First-principles data

| Formula | Method | Remark | Result |
|---|---|---|---|
| the gas-phase oxidative addition Mo(CH2CHCHCH2)2 + H2 → MoH2(CH2CHCHCH2)2 | ωB97M-V//ωB97X-D3(BJ) | this method missed its lab check on activation energies; a lower saddle may exist | transition-state enthalpy at 298 K (relative to the separated reactants, triplet path, step 2 of 2) 14.2 kJ/mol |
| the gas-phase oxidative addition RhCp + H2S → RhHCp(SH) | PBE0-D3(BJ)//ωB97X-D3(BJ) | the same calculation in ωB97M-V missed its lab check on activation energies; part of the path wasn't followed, so the barrier may be higher | transition-state enthalpy at 298 K (relative to the separated reactants, triplet path) -105.4 kJ/mol |